{"compound": "amorphous CaMgSi2O6", "system": "reaction Mg-O + H2O → Mg-OH + H-O of one molecule with one Mg-O bond, at one 1.97 Å bond picked as typical, with the attacked Mg bonded to 6 O, and the leaving O to 1 Si, 1 Mg and 1 Ca at angles of 101° and 129° to the bond", "method": "r2SCAN on r2SCAN+rVV10 geometries", "remark": "not checked against measurements; a learned potential made the glass; other bonds change too; the search is unsure in glasses with a metal", "energy of the pre-reaction complex relative to the gas-phase molecule and the bare glass [eV]": -0.85}
{"compound": "methylated silica glass (SiCOH) with three Si atoms for every two methyl groups (simulation cell Si27C18O45H54)", "system": "reaction Si-O + CH3OH → Si-OCH3 + H-O of one molecule with one Si-O bond, single typical site: bond length 1.62 Å, Si under attack with 3 O and 1 C neighbors, departing O with 2 Si neighbors and a bond angle of 150°", "method": "PBE0-D3(BJ) on r2SCAN+rVV10 geometries", "remark": "not checked against measurements; the glass is a bond-switching model", "energy of the pre-reaction complex relative to the gas-phase molecule and the bare glass [eV]": -0.37}
{"compound": "non-crystalline SiCN hydrogenated to 39 at.% H (cell formula Si36N22C28H54)", "system": "reaction Si-CH3 + H2S → Si-SH + CH4 of one molecule with one Si-CH3 bond, at one 1.87 Å Si–C linkage selected for a low-energy saddle point, target Si bonded to 1 N and 3 C, leaving C to 3 H and 1 Si, with Si–C–X angles of 111°, 111° and 112°", "method": "r2SCAN+rVV10", "remark": "not checked against measurements; the glass is a bond-switching model", "energy of the pre-reaction complex relative to the gas-phase molecule and the bare glass [eV]": -0.30}
{"compound": "a-SiOCN containing 11 at.% H (Si40O40N18C10H14 cell)", "system": "reaction Si-N + HF → Si-F + H-N of one molecule with one Si-N bond, cleavage of one 1.73 Å bond selected for a low-lying TS, attacked Si coordinated to 3 O and 1 N, departing N to 1 H and 2 Si at 116° and 116° relative to the cleaved bond", "method": "PBE0-D3(BJ) on r2SCAN+rVV10 geometries", "remark": "not checked against measurements; the glass is a bond-switching model", "energy of the pre-reaction complex relative to the gas-phase molecule and the bare glass [eV]": -0.78}
{"compound": "amorphous Si40O70 (SiOₓ, x = 1.75)", "system": "reaction Si-O + NH3 → Si-NH2 + H-O of one molecule with one Si-O bond, for cleavage of one 1.63 Å bond selected for a low transition-state energy, where the attacked Si has 4 O neighbors and the departing O has 2 Si neighbors, with an Si–O–Si angle of 137°", "method": "rev-vdW-DF2 on r2SCAN+rVV10 geometries", "remark": "not checked against measurements; the glass is a bond-switching model", "energy of the pre-reaction complex relative to the gas-phase molecule and the bare glass [eV]": -0.63}
{"compound": "amorphous SiO2 with one OH group to six Si (modelled as Si36O75H6)", "system": "reaction Si-O + H2O → Si-OH + H-O of one molecule with one Si-O bond, at one 1.62 Å bond picked for a low product, with the attacked Si bonded to 4 O, and the leaving O to 2 Si at an angle of 152° to the bond", "method": "r2SCAN+rVV10", "remark": "not checked against measurements; the glass is a bond-switching model", "energy of the pre-reaction complex relative to the gas-phase molecule and the bare glass [eV]": -0.80}
{"compound": "hydrogenated amorphous silicon-carbon alloy (a-SiC:H) with 42 at.% H (model composition Si40C44H60)", "system": "reaction Si-C + HF → Si-F + H-C of one molecule with one Si-C bond, for cleavage of one typical Si–C bond of length 1.92 Å, Si center bound to 4 C, departing C bound to 2 H and 2 Si, angles at C of 103°, 109° and 120° to the bond", "method": "r2SCAN on r2SCAN+rVV10 geometries", "remark": "not checked against measurements; the glass is a bond-switching model", "energy of the pre-reaction complex relative to the gas-phase molecule and the bare glass [eV]": 0.56}
{"compound": "PSG with a 1:8 P:Si atomic ratio (modeled as Si32P4O74)", "system": "reaction Si-O + HBr → Si-Br + H-O of one molecule with one Si-O bond, site selected as typical, Si–O distance 1.61 Å, first shell of 4 O for the attacked Si and 2 Si for the leaving O, Si–O–Si = 158°", "method": "PBE0-D3(BJ) on r2SCAN+rVV10 geometries", "remark": "not checked against measurements; the glass is a bond-switching model", "energy of the pre-reaction complex relative to the gas-phase molecule and the bare glass [eV]": -0.19}
{"compound": "amorphous silicon oxycarbide with 9% C and no H (modelled as Si42C10O64)", "system": "reaction Si-C + H2O → Si-OH + H-C of one molecule with one Si-C bond, at one 2.05 Å bond picked for a low transition state, with the attacked Si bonded to 2 O and 2 C, and the leaving C to 4 Si at angles of 100°, 101° and 113° to the bond", "method": "PBE0-D3(BJ) on r2SCAN+rVV10 geometries", "remark": "not checked against measurements; the glass is a bond-switching model", "energy of the pre-reaction complex relative to the gas-phase molecule and the bare glass [eV]": -0.36}
{"compound": "non-crystalline TiO2", "system": "reaction Ti-O + NH3 → Ti-NH2 + H-O of one molecule with one Ti-O bond, site selected as typical, Ti–O distance 1.82 Å, first shell of 5 O for the attacked Ti and 2 Ti for the leaving O, Ti–O–Ti = 146°", "method": "r2SCAN on r2SCAN+rVV10 geometries", "remark": "not checked against measurements; a learned potential made the glass; other bonds change too; the search is unsure in glasses with a metal", "energy of the pre-reaction complex relative to the gas-phase molecule and the bare glass [eV]": 1.39}
{"compound": "BPSG with an atomic ratio B:P:Si = 3:2:14 (modeled as Si28B6P4O75)", "system": "reaction P=O + NH3 → P(NH2)-OH of one molecule with one P=O bond, at a representative 1.45 Å P=O bond, attack at the P of the PO₄ unit with bonds of 1.45, 1.56, 1.57 and 1.58 Å, double-bond O linked to 1 P", "method": "rev-vdW-DF2 on r2SCAN+rVV10 geometries", "remark": "not checked against measurements; the glass is a bond-switching model", "energy of the pre-reaction complex relative to the gas-phase molecule and the bare glass [eV]": -0.34}
{"compound": "amorphous Si2N2O", "system": "reaction Si-N + H2 → Si-H + H-N of one molecule with one Si-N bond, at one 1.75 Å bond picked as typical, with the attacked Si bonded to 1 O and 3 N, and the leaving N to 3 Si at angles of 119° and 132° to the bond", "method": "r2SCAN+rVV10", "remark": "not checked against measurements; a learned potential made the glass", "energy of the pre-reaction complex relative to the gas-phase molecule and the bare glass [eV]": 0.44}
{"compound": "non-crystalline Al2SiO5", "system": "reaction Si-O + H2O → Si-OH + H-O of one molecule with one Si-O bond, one site chosen for a low-lying TS, bond length 1.57 Å, attacked Si neighbors: 4 O, leaving O neighbors: 1 Si + 1 Al, Si–O–Al angle: 147°", "method": "PBE0-D3(BJ) on r2SCAN+rVV10 geometries", "remark": "not checked against measurements; a learned potential made the glass; other bonds change too; the search is unsure in glasses with a metal", "energy of the pre-reaction complex relative to the gas-phase molecule and the bare glass [eV]": -0.90}
{"compound": "hydrogenated amorphous silicon carbonitride (SiCN:H) with 21% H (modelled as Si46N32C26H28)", "system": "reaction Si-N + H2O → Si-OH + H-N of one molecule with one Si-N bond, at one 1.79 Å bond picked for a low transition state and for a low product, with the attacked Si bonded to 1 H and 3 N, and the leaving N to 3 Si at angles of 89° and 120° to the bond", "method": "rev-vdW-DF2 on r2SCAN+rVV10 geometries", "remark": "not checked against measurements; the glass is a bond-switching model; this glass's gap and easiest reactions may be those of defects", "energy of the pre-reaction complex relative to the gas-phase molecule and the bare glass [eV]": -0.65}
{"compound": "non-crystalline TiSi2O6", "system": "reaction Ti-O + H2O → Ti-OH + H-O of one molecule with one Ti-O bond, for cleavage of one typical Ti–O bond of length 1.79 Å, Ti center bound to 4 O, departing O bound to 1 Si and 1 Ti, Ti–O–Si angle 165°", "method": "r2SCAN+rVV10", "remark": "not checked against measurements; a learned potential made the glass; other bonds change too; the search is unsure in glasses with a metal; counted from a lower form of the glass", "energy of the pre-reaction complex relative to the gas-phase molecule and the bare glass [eV]": -0.90}
{"compound": "non-crystalline SiO2", "system": "reaction Si-O + HBr → Si-Br + H-O of one molecule with one Si-O bond, for cleavage of one 1.63 Å bond selected for a low transition-state energy, where the attacked Si has 4 O neighbors and the departing O has 2 Si neighbors, with an Si–O–Si angle of 122°", "method": "r2SCAN+rVV10", "remark": "not checked against measurements; a learned potential made the glass", "energy of the pre-reaction complex relative to the gas-phase molecule and the bare glass [eV]": -0.51}